When a (11-20)-oriented surface of barium fluosilicate (BaSiF$_{6}$) [R-3m, no. 166] (thickness t = 7.2 Å) is calculated with HSE06, the calculated lowest direct bandgap is 9.174 eV.
When Ta11W [Cmmm] is calculated with r2SCAN+SOC, the density of states within about 0.4 eV of the Fermi energy is 1.198 states/eV per atom.
When gallium substituting for mercury in HgZnS$_{2}$ [P-4m2, no. 115] (1 out of 8) is calculated with HSE06, the calculated width of the largest electronic gap close to E$_{F}$ is 1.528 eV and the calculated gap between the highest occupied and lowest unoccupied levels is 0.000 eV.
When F substituting for O (site 1 of 5) in CoC14N2H18O5 [Pm] (1 in 5) is calculated with DSH, the calculated gap between the highest occupied and lowest unoccupied levels is 3.323 eV, the total magnetic moment per cell is 2 Bohr magnetons and the largest atomic spin magnetic moment is 2.751 Bohr magnetons.
We ran r2SCAN+D4+SOC on a neutral calcium-on-lanthanum antisite (site 1 of 2) in CaLa$_{3}$Te$_{4}$ [Cmmm, no. 65] (periodic cell with 32 atoms) and found that its density of states within about 0.4 eV of the Fermi energy is 0.531 states/eV per atom.
When Co$_{4}$Cu [P-6m2, no. 187] is calculated with PBEsol, the density of states within about 0.4 eV of the Fermi energy is 0.950 states/eV per atom, the degree of spin polarisation around E$_{F}$ is -48.55 %, the VRH shear modulus G is 93.03 GPa, the aggregate Young's modulus Y (VRH) is 245.1 GPa, the C$_{11}$ is 365.5 GPa and the C$_{12}$ is 200.3 GPa.
When arsenic substituting for sulfur in hexagonal lanthanum oxysulphide [P-3m1, no. 164] (25% As doping, +3% biaxial strain in the (0001) plane) is calculated with LDA (VWN), the calculated width of the largest electronic gap close to E$_{F}$ is 1.906 eV and the calculated gap between the highest occupied and lowest unoccupied levels is 0.000 eV.
We ran r2SCAN on Y$_{2}$Sb [Pnma, no. 62] and found that its mean atomic volume is 28.6 Å^3/atom.
When strontium substituting for lanthanum in LaYIn$_{6}$ [P4/mmm, no. 123] (1 out of 4) is calculated with TM (remark: doubtful: it includes the strain energy of another functional's geometry), the substitution energy is 0.93 eV.
When P substituting for Se (site 5 of 5) in Ta2Pt2Se5Te3 [P3m1] (1 in 20) is calculated with SevenNet-l3i5 (machine-learned potential) (remark: doubtful: it includes the strain energy of another functional's geometry), the substitution energy is -0.07 eV.
We ran PBEsol on antimony substituting for arsenic (site 4 of 6) in BaAs$_{2}$ [Pc, no. 7] (1 out of 24) and found that its substitution energy is 0.23 eV.
We ran PBEsol on spinel dimagnesium silicate (remark: doubtful) and found that its directionally averaged hole effective mass (harmonic mean) is 2.747 m0.